β-Si$_{3}$N$_{4}$, $\mathrm{N_{Si}}$ center, charge 0, C1 symmetry, local vibrational mode: the 3rd highest of 3 found about its light atoms, mainly a stretch of N-N, in a phonon gap by r2SCAN (remark: its lab check passed, but had no case like this; further local modes may be missing; may lie within the host's longitudinal optical band) → harmonic ¹⁴N → ¹⁵N isotope shift for the defect N atom -4.0 cm^-1
α-quartz SiO$_{2}$, $\mathrm{B_{Si}}$–$\mathrm{H_{i}}$ pair, charge 0, C1 symmetry, local vibrational mode: the 2nd highest of 7 by r2SCAN (remark: its lab check passed, but had no case like this) → harmonic vibrational frequency shift on substituting ¹⁰B for the defect's ¹¹B 37.1 cm^-1, change in harmonic vibrational frequency on ¹⁸O labelling of one ¹⁶O lying 1.37 Å from the B of the defect -12.1 cm^-1
baddeleyite-type HfO$_{2}$, $\mathrm{Sn_{Hf}}$–$\mathrm{N_{i}}$ pair, charge +3, C1 symmetry, local vibrational mode: the highest of 2 by r2SCAN (remark: its lab check passed, but had no case like this; the structure may be metastable in r2SCAN) → harmonic ¹⁴N → ¹⁵N isotope shift for the defect N atom -25.0 cm^-1
diamond cubic Si (space group #227), $\mathrm{Te_{Si}}$–$\mathrm{N_{i}}$ pair, charge +1, Cs symmetry, local vibrational mode: the 2nd highest of 3 by r2SCAN → harmonic ¹⁴N → ¹⁵N isotope shift for the defect N atom -14.4 cm^-1, ²⁸Si→³⁰Si isotope shift of the harmonic frequency for one Si atom 1.74 Å from the defect's N -5.5 cm^-1
wurtzite GaN (space group #186), $\mathrm{N_{i}}$ center, charge -1, Cs symmetry, local vibrational mode: the 5th highest of 5, in a phonon gap by r2SCAN (remark: its lab check passed, but had no case like this) → harmonic ¹⁴N → ¹⁵N isotope shift for the defect N atom -5.9 cm^-1
4H-SiC (space group #186), $\mathrm{C_{i}}$–$\mathrm{H_{i}}$ pair, 4H polytype, charge 0, Cs symmetry, local vibrational mode: the 7th highest of 7, in a phonon gap by r2SCAN (remark: its lab check passed, but had no case like this) → deuterium isotopic shift Δν in the harmonic approximation (D substituted for the defect H) -8.3 cm^-1, harmonic H/D frequency ratio with the defect's H replaced by D 1.012, change in harmonic wavenumber when the defect's carbon-12 atom is replaced by carbon-13 -8.4 cm^-1
ordered Hf$_{0.5}$Zr$_{0.5}$O$_{2}$ (space group #7), $\mathrm{C_{O}}$–$\mathrm{H_{i}}$ pair, polar orthorhombic phase, Hf and Zr in alternate (001) planes, charge +3, at a 3-fold site of O, C1 symmetry, local vibrational mode: the 5th highest of 5, an asymmetric O-C-O stretch by r2SCAN (remark: its lab check passed, but had no case like this; the structure may be metastable in r2SCAN) → deuterium isotopic shift Δν in the harmonic approximation (D substituted for the defect H) -18.0 cm^-1, harmonic H/D frequency ratio with the defect's H replaced by D 1.021, change in harmonic wavenumber when the defect's carbon-12 atom is replaced by carbon-13 -21.1 cm^-1, change in harmonic vibrational frequency on ¹⁸O labelling of one ¹⁶O lying 1.46 Å from the C of the defect -12.0 cm^-1
MgO (space group #225), $\mathrm{B_{Mg}}$–$\mathrm{V_{O}}$ pair, charge +3, Cs symmetry, local vibrational mode: the 4th highest of 4 by r2SCAN (remark: its lab check passed, but had no case like this) → harmonic vibrational frequency shift on substituting ¹⁰B for the defect's ¹¹B 22.2 cm^-1